Relaxed structures from a DFT study of Sc on Si's site next to interstitial O in SiC (P63mc); 4H polytype

They can include metastable forms, forms that only their symmetry keeps from distorting, and reference structures, such as a clean host or a free molecule. Many lattices were held, and may come from another functional. Learned potentials proposed many of the starting structures, and made any amorphous part.

A supercell with the defect (48 C, 1 O, 1 Sc and 47 Si atoms, charge -3), relaxed in r2SCAN:
97
Lattice="9.2337 5.3311 0 -9.2337 5.3311 0 0 5.3311 10.0772" pbc="T T T"
Si 1.612 2.634 0.035
Si 0.014 5.313 0.001
Si 6.141 5.315 0.001
Si -4.692 7.967 0.036
O -6.157 7.175 0.669
C -1.561 2.669 1.889
C -3.077 5.337 1.888
C -0.008 5.345 1.899
C 3.078 5.326 1.888
C 6.164 5.345 1.9
C -1.517 8 1.889
C 1.534 7.983 1.887
C 4.622 7.983 1.888
C -0.001 10.668 1.887
C 1.423 2.729 1.987
C -4.502 8.059 1.987
C -6.155 5.243 2.129
Si -6.155 7.109 2.422
Si -0.027 1.788 2.538
Si -4.619 4.43 2.547
Si -1.544 4.443 2.511
Si 1.521 4.455 2.542
Si 4.637 4.456 2.542
Si -3.049 7.119 2.539
Si 0.004 7.111 2.511
Si 3.079 7.104 2.513
Si 6.153 7.111 2.512
Si -1.531 9.774 2.511
Si 1.544 9.76 2.546
C -1.537 4.431 4.406
C 1.544 4.462 4.436
C -6.154 7.134 4.404
C -3.06 7.095 4.433
C -0.001 7.104 4.41
C 3.079 7.116 4.416
C 6.159 7.105 4.41
C -4.62 9.793 4.436
C -1.538 9.762 4.406
C 1.507 9.767 4.439
C 4.652 9.767 4.44
C -0.015 12.426 4.432
Si -0.008 5.326 5.028
Si -7.689 7.995 5.023
Si -4.621 7.995 5.023
Si -1.534 7.991 5.048
Si 1.532 8.006 5.039
Si 4.625 8.006 5.039
Si 7.691 7.991 5.048
Si -3.069 10.658 5.029
Si 3.079 10.687 4.989
Si -3.067 5.323 5.056
Si 3.079 5.343 5.074
Si -0.009 10.654 5.056
C -0.029 5.319 6.89
C -4.599 7.996 6.907
C -1.528 7.994 6.935
C 1.539 8.011 6.9
C 4.616 8.011 6.9
C -3.05 10.65 6.89
C -0.003 10.66 6.935
C 3.078 10.689 6.88
C 6.158 10.66 6.935
C -1.551 13.325 6.934
C 1.52 13.326 6.906
C -6.156 10.667 6.97
Si 1.481 6.242 7.541
Si 3.077 8.92 7.522
Si -4.559 11.574 7.542
Si -1.545 6.218 7.572
Si -6.157 8.841 7.556
Si -3.075 8.888 7.554
Si 0.01 8.885 7.589
Si 6.144 8.886 7.589
Si -1.534 11.548 7.572
Si 1.539 11.553 7.554
Si 4.615 11.554 7.555
Si -0.006 14.218 7.554
C 1.266 6.318 9.313
C -4.342 11.654 9.313
C -6.157 8.633 9.365
C -3.075 8.888 9.45
C 3.077 9 9.351
C -0.008 14.217 9.449
C -1.596 6.224 9.463
C -0.005 8.898 9.468
C 6.159 8.901 9.469
C 1.517 11.532 9.451
C 4.637 11.533 9.452
C -1.484 11.553 9.462
Sc -6.156 10.685 9.988
Si 3.078 10.68 10.05
Si -0.045 5.35 10.051
Si -1.529 7.999 10.07
Si -3.034 10.682 10.051
Si -1.549 13.33 10.069
Si 1.536 13.298 10.058
Si 4.619 13.3 10.059

A supercell with the defect (48 C, 1 O, 1 Sc and 47 Si atoms, charge -3), relaxed in HSE06:
97
Lattice="9.2337 5.3311 0 -9.2337 5.3311 0 0 5.3311 10.0772" pbc="T T T"
Si 1.613 2.635 0.036
Si 0.016 5.313 0.001
Si 6.14 5.314 0.001
Si -4.692 7.968 0.036
O -6.157 7.175 0.667
C -1.561 2.668 1.889
C -3.076 5.336 1.888
C -0.008 5.345 1.899
C 3.078 5.327 1.888
C 6.164 5.345 1.9
C -1.517 7.999 1.889
C 1.534 7.983 1.887
C 4.622 7.983 1.888
C -0.001 10.667 1.887
C 1.424 2.728 1.986
C -4.503 8.058 1.986
C -6.155 5.244 2.131
Si -6.155 7.111 2.421
Si -0.027 1.787 2.538
Si -4.617 4.43 2.549
Si -1.544 4.443 2.511
Si 1.521 4.456 2.542
Si 4.636 4.456 2.542
Si -3.048 7.117 2.539
Si 0.004 7.111 2.512
Si 3.079 7.105 2.513
Si 6.153 7.111 2.512
Si -1.531 9.774 2.511
Si 1.542 9.76 2.548
C -1.537 4.431 4.407
C 1.544 4.462 4.436
C -6.154 7.135 4.403
C -3.06 7.095 4.434
C -0.001 7.104 4.41
C 3.079 7.116 4.415
C 6.159 7.104 4.41
C -4.62 9.793 4.436
C -1.538 9.762 4.407
C 1.506 9.766 4.439
C 4.653 9.766 4.441
C -0.016 12.426 4.433
Si -0.009 5.326 5.028
Si -7.689 7.995 5.021
Si -4.621 7.995 5.022
Si -1.533 7.991 5.049
Si 1.532 8.005 5.038
Si 4.625 8.005 5.038
Si 7.69 7.991 5.048
Si -3.068 10.657 5.028
Si 3.079 10.687 4.985
Si -3.067 5.323 5.057
Si 3.079 5.343 5.073
Si -0.01 10.654 5.056
C -0.029 5.318 6.89
C -4.599 7.996 6.907
C -1.528 7.994 6.936
C 1.54 8.011 6.9
C 4.616 8.011 6.899
C -3.05 10.649 6.89
C -0.003 10.659 6.936
C 3.078 10.689 6.879
C 6.158 10.66 6.937
C -1.551 13.325 6.935
C 1.52 13.326 6.906
C -6.156 10.667 6.968
Si 1.48 6.241 7.54
Si 3.077 8.92 7.521
Si -4.559 11.574 7.54
Si -1.545 6.218 7.573
Si -6.157 8.842 7.554
Si -3.074 8.888 7.555
Si 0.01 8.884 7.589
Si 6.143 8.885 7.59
Si -1.535 11.548 7.573
Si 1.539 11.553 7.554
Si 4.615 11.554 7.554
Si -0.006 14.218 7.554
C 1.263 6.319 9.312
C -4.34 11.654 9.312
C -6.157 8.637 9.366
C 3.077 9 9.352
C -0.009 14.217 9.449
C -1.598 6.223 9.463
C -3.074 8.888 9.451
C -0.003 8.898 9.469
C 6.158 8.901 9.47
C 1.518 11.532 9.451
C 4.636 11.533 9.452
C -1.482 11.553 9.463
Sc -6.156 10.69 9.992
Si -0.048 5.35 10.05
Si -1.528 7.999 10.069
Si -3.031 10.682 10.05
Si 3.078 10.681 10.05
Si -1.55 13.329 10.068
Si 1.535 13.298 10.057
Si 4.62 13.3 10.058

A supercell with the defect (48 C, 1 O, 1 Sc and 47 Si atoms, charge -3), relaxed in PBEsol:
97
Lattice="9.2337 5.3311 0 -9.2337 5.3311 0 0 5.3311 10.0772" pbc="T T T"
Si 1.607 2.64 0.034
Si 0.015 5.313 0.003
Si 6.141 5.315 0.003
Si -4.686 7.973 0.035
O -6.158 7.168 0.667
C -1.56 2.668 1.888
C -3.075 5.335 1.889
C -0.008 5.345 1.899
C 3.078 5.328 1.888
C 6.164 5.345 1.9
C -1.518 7.999 1.888
C 1.533 7.983 1.886
C 4.623 7.983 1.887
C -0.002 10.666 1.887
C 1.425 2.728 1.987
C -4.505 8.058 1.987
C -6.154 5.245 2.124
Si -6.155 7.111 2.431
Si -0.028 1.785 2.538
Si -4.614 4.429 2.545
Si -1.542 4.442 2.512
Si 1.522 4.459 2.542
Si 4.635 4.459 2.543
Si -3.048 7.115 2.54
Si 0.003 7.111 2.512
Si 3.079 7.107 2.513
Si 6.154 7.111 2.513
Si -1.533 9.772 2.511
Si 1.54 9.759 2.543
C -1.537 4.43 4.406
C 1.546 4.463 4.436
C -6.154 7.135 4.401
C -3.06 7.095 4.434
C -0.001 7.104 4.409
C 3.079 7.117 4.414
C 6.159 7.104 4.409
C -4.62 9.794 4.436
C -1.538 9.761 4.406
C 1.506 9.768 4.436
C 4.653 9.768 4.438
C -0.015 12.425 4.433
Si -0.009 5.326 5.027
Si -7.69 7.995 5.021
Si -4.62 7.996 5.022
Si -1.533 7.991 5.05
Si 1.532 8.006 5.037
Si 4.625 8.006 5.037
Si 7.691 7.991 5.049
Si -3.068 10.657 5.027
Si 3.079 10.686 4.982
Si -3.066 5.323 5.059
Si 3.079 5.344 5.074
Si -0.01 10.654 5.058
C -0.028 5.318 6.889
C -4.598 7.997 6.906
C -1.527 7.994 6.937
C 1.541 8.011 6.899
C 4.615 8.011 6.899
C -3.051 10.649 6.89
C -0.004 10.659 6.937
C 3.078 10.69 6.876
C 6.158 10.66 6.938
C -1.552 13.325 6.936
C 1.519 13.327 6.905
C -6.156 10.667 6.969
Si 1.483 6.241 7.536
Si 3.077 8.921 7.52
Si -4.561 11.573 7.537
Si -1.543 6.218 7.575
Si -6.158 8.843 7.553
Si -3.074 8.888 7.556
Si 0.011 8.884 7.59
Si 6.142 8.885 7.59
Si -1.537 11.547 7.575
Si 1.54 11.554 7.554
Si 4.614 11.555 7.555
Si -0.007 14.218 7.555
C 1.267 6.32 9.313
C -4.343 11.656 9.314
C -6.158 8.636 9.366
C 3.077 9 9.354
C -0.01 14.216 9.45
C -1.595 6.223 9.464
C -3.073 8.888 9.452
C -0.002 8.897 9.47
C 6.156 8.9 9.471
C 1.517 11.533 9.451
C 4.637 11.535 9.452
C -1.485 11.552 9.464
Sc -6.156 10.684 9.982
Si -0.046 5.347 10.054
Si -1.527 7.997 10.07
Si -3.033 10.679 10.055
Si 3.078 10.685 10.052
Si -1.551 13.328 10.069
Si 1.532 13.3 10.059
Si 4.622 13.303 10.061

A supercell with the defect (48 C, 1 O, 1 Sc and 47 Si atoms, charge -3), relaxed in RPBE:
97
Lattice="9.2337 5.3311 0 -9.2337 5.3311 0 0 5.3311 10.0772" pbc="T T T"
Si 1.605 2.642 0.033
Si 4.55 2.644 0.034
Si 0.015 5.313 0.003
Si 6.141 5.314 0.003
O -6.158 7.17 0.669
C -1.561 2.668 1.888
C -3.076 5.336 1.888
C -0.008 5.346 1.899
C 3.078 5.328 1.888
C 6.164 5.346 1.9
C -1.517 7.999 1.888
C 1.534 7.983 1.886
C 4.622 7.983 1.887
C -0.001 10.667 1.886
C 1.423 2.73 1.989
C -4.503 8.06 1.989
C -6.154 5.245 2.132
Si -6.155 7.113 2.435
Si -0.029 1.786 2.539
Si -4.614 4.429 2.547
Si -1.543 4.443 2.511
Si 1.522 4.459 2.543
Si 4.636 4.459 2.543
Si -3.047 7.116 2.54
Si 0.003 7.112 2.512
Si 3.079 7.106 2.513
Si 6.153 7.111 2.513
Si -1.532 9.773 2.511
Si 1.54 9.759 2.546
C -1.537 4.43 4.405
C 1.546 4.463 4.437
C -6.154 7.136 4.403
C -3.059 7.094 4.434
C -0.001 7.104 4.409
C 3.079 7.117 4.414
C 6.159 7.104 4.409
C -4.621 9.794 4.436
C -1.538 9.761 4.405
C 1.505 9.767 4.438
C 4.654 9.767 4.439
C -0.016 12.425 4.433
Si -0.009 5.326 5.026
Si -7.69 7.996 5.021
Si -4.62 7.996 5.022
Si -1.533 7.991 5.049
Si 1.532 8.006 5.037
Si 4.625 8.006 5.037
Si 7.69 7.991 5.049
Si -3.068 10.657 5.027
Si 3.079 10.686 4.981
Si -3.065 5.323 5.059
Si 3.079 5.344 5.075
Si -0.011 10.654 5.058
C -0.029 5.317 6.889
C -4.597 7.996 6.905
C -1.527 7.994 6.936
C 1.541 8.011 6.899
C 4.615 8.011 6.899
C -3.05 10.648 6.889
C -0.004 10.659 6.937
C 3.078 10.69 6.876
C 6.159 10.659 6.938
C -1.552 13.325 6.936
C 1.518 13.327 6.904
C -6.156 10.666 6.97
Si 1.482 6.241 7.537
Si 3.077 8.921 7.519
Si -4.56 11.573 7.537
Si -1.543 6.217 7.575
Si -6.157 8.841 7.551
Si -3.074 8.888 7.555
Si 0.011 8.884 7.589
Si 6.143 8.885 7.59
Si -1.537 11.547 7.575
Si 1.54 11.554 7.554
Si 4.614 11.554 7.555
Si -0.007 14.218 7.555
C 1.264 6.32 9.312
C -4.34 11.656 9.313
C -6.157 8.628 9.363
C 3.077 9.002 9.352
C -0.009 14.216 9.449
C -1.596 6.224 9.464
C -3.074 8.888 9.451
C -0.003 8.897 9.469
C 6.158 8.9 9.47
C 1.517 11.532 9.451
C 4.638 11.533 9.452
C -1.483 11.552 9.464
Sc -6.156 10.676 9.984
Si -0.047 5.348 10.053
Si -1.528 7.998 10.07
Si -3.032 10.68 10.054
Si 3.078 10.684 10.051
Si -1.55 13.328 10.069
Si 1.532 13.298 10.058
Si 4.623 13.3 10.06
